First-principles data

amorphous SiO₂ surface bearing 4.1 OH groups per nm², tricarbonyl(2,3-dimethylbutadiene)ruthenium adsorbed on a full inhibitor layer of trimethoxy(propyl)silane (bound by Si(nPr)(OMe)3 + H* → SiC5H13O2* + CH4O; 2.8 per nm²), A = 1.45 nm², P = 10 Pa by transition-state theory on r2SCAN+rVV10 (remark: not checked against measurements; one patch of a glass that a learned potential made; the slab has a lower form; with estimated vibrations) -> log10 of the equilibrium fractional coverage by the intact molecule, ignoring reactions (250 °C) -9.6
a-Si₃N₄ slab terminated by NH₂ (4.3 nm⁻²) and NH (4.3 nm⁻²), HfI4 adsorbed on a full inhibitor layer of acetylacetone (enol) (bound by Hacac + NH2* → C5H7O2* + NH3; 3.4 per nm²), less one molecule per cell,, A = 1.16 nm², P = 10 Pa by transition-state theory on r2SCAN+rVV10 (remark: not checked against measurements; one patch of a glass that a learned potential made; the slab has a lower form; with estimated vibrations) -> log10 of the equilibrium fractional coverage by the intact molecule, ignoring reactions (250 °C) 0.0
clean W(110) surface, tetraisopropoxohafnium adsorbed on a full inhibitor layer of acetylacetone (enol) (bound by Hacac → C5H7O2* + ½ H2; 2.7 per nm²), A = 1.48 nm², P = 10 Pa by transition-state theory on optB88-vdW//r2SCAN+rVV10 (remark: not checked against measurements; with estimated vibrations) -> log10 of the equilibrium fractional coverage by the intact molecule, ignoring reactions (250 °C) -5.8
clean Ru(0001) surface, (cyclopentadienyl)tris(dimethylamido)hafnium adsorbed on a full inhibitor layer of 3-hexyne (bound by hexyne → C6H9* + ½ H2; 3.2 per nm²), A = 1.57 nm², P = 10 Pa by transition-state theory on r2SCAN+rVV10 (remark: not checked against measurements; with estimated vibrations) -> log10 of the equilibrium fractional coverage by the intact molecule, ignoring reactions (250 °C) -7.8